DFT results

When Ti3TaRu4 (Pmmm) is calculated with r2SCAN, the cell volume per atom is 14.8 Å3/atom.